At the DFT-r2SCAN level, Fe3Pd3Mn2 [Pmmm] (+0.8% biaxial strain in the (001) plane) (remark: not the ground state) shows a V/N of 14 A^3/atom.
According to DFT-r2SCAN, PtZn2Ge [P63/mmc] (+1.5% biaxial strain in the (0001) plane) has a V/N of 16 A^3/atom.